Simulation summary

According to HSE06, Si-site vanadium in α-quartz O<sub>2</sub>Si (charge 0, spin 1/2, about C2 symmetry, nucleus: O with 1 Si at 1.61 Å and 1 V at 1.77 Å, 1.77 Å from the atom with the most spin, mean of 2 alike) has a principal component of A(¹⁷O) with the smallest absolute value of -7.75 MHz, an intermediate-magnitude principal value of the ¹⁷O hyperfine tensor of 8.24 MHz, a largest-magnitude principal value of the ¹⁷O hyperfine tensor of 13.7 MHz and a core correction A<sub>1c</sub> to the ¹⁷O Fermi-contact hyperfine coupling of 1.64 MHz.
At the HSE06 level, O-site S (S<sub>O</sub>) in baddeleyite-type HfO<sub>2</sub> (charge +1, spin 1/2, on the O site with 3 Hf at a mean 2.08 Å, about C1 symmetry, nucleus: O with 4 Hf at 2.13 to 2.29 Å, 2.92 Å from the atom with the most spin) (remark: this charge is never the stable one) shows a principal component of A(¹⁷O) with the smallest absolute value of -3.93 MHz, an intermediate-magnitude principal value of the ¹⁷O hyperfine tensor of -4.08 MHz, a largest-magnitude principal value of the ¹⁷O hyperfine tensor of -11.2 MHz and a core correction A<sub>1c</sub> to the ¹⁷O Fermi-contact hyperfine coupling of 1.76 MHz.
According to HSE06, interstitial Zr (Zr<sub>i</sub>) in baddeleyite (O<sub>2</sub>Zr) (charge +3, spin 1/2, about C1 symmetry, nucleus: O with 4 Zr at 2.07 to 2.30 Å, 4.02 Å from the atom with the most spin) has a principal component of A(¹⁷O) with the smallest absolute value of 1.33 MHz, an intermediate-magnitude principal value of the ¹⁷O hyperfine tensor of 1.87 MHz, a largest-magnitude principal value of the ¹⁷O hyperfine tensor of -5.01 MHz and a core correction A<sub>1c</sub> to the ¹⁷O Fermi-contact hyperfine coupling of 1.29 MHz.
According to HSE06, an O vacancy neighboring a Zr vacancy (V<sub>O</sub>–V<sub>Zr</sub>) in ordered Hf<sub>0.5</sub>Zr<sub>0.5</sub>O<sub>2</sub> in Pc, #7 (polar orthorhombic phase, Hf and Zr in alternate (001) planes, charge -3, spin 1/2, on the O site with 1 Hf and 2 Zr at a mean 2.11 Å, about C1 symmetry, nucleus: O with 2 Zr at 2.09 to 2.27 Å and 2 Hf at 2.12 to 2.25 Å, 2.09 Å from the atom with the most spin) has a principal component of A(¹⁷O) with the smallest absolute value of -13.2 MHz, an intermediate-magnitude principal value of the ¹⁷O hyperfine tensor of -13.3 MHz, a largest-magnitude principal value of the ¹⁷O hyperfine tensor of -19.4 MHz and a core correction A<sub>1c</sub> to the ¹⁷O Fermi-contact hyperfine coupling of 1.25 MHz.